Simulation summary

[HSE06+D3] InGa3Se3S (Pm), sheet, 1 layer (remark: doubtful): EA = 3.74 eV
[GGA-PBEsol] CaBi (110) (P4/mmm, #123), 13.1 Å thin film: specific surface energy = 0.50 J m-2
[GGA-PBEsol] delta-Ni2Al3, Al-site Bi (6-fold site), 1 out of 18: density of states within about 0.4 eV of the Fermi energy = 0.272 states/eV per atom
[SCAN+rVV10] Sr2CdO3 (10-10) (P-3m1, #164), 12.3 Å thin film (remark: doubtful: it includes the strain energy of another functional's geometry): specific surface energy = 1.55 J m-2